Computed values

At the r2SCAN+rVV10 level, the band of the C-C stretch of CH bonded to two C and Hf (mixed with the bend of CH bonded to two C and Hf; the higher in wavenumber of 2 such; 4 modes per cell) at the reacting site before the step O-Hf(C5H5)2Cl* + H2O → O-Hf(C5H5)2(OH)* + HCl (earlier: HfCp2Cl2 binds at O-H and loses Cl as HCl) on hydroxylated (101) face of α-cristobalite SiO2 with 4.9 OH nm⁻² present as single silanols (1.6 nm² surface cell) (remark: such values missed their lab check in r2SCAN+rVV10) shows a harmonic band position averaged over modes with intensities as weights of 1395 1/cm and a harmonic vibrational frequency upon H-to-D isotopic substitution of 1365 1/cm.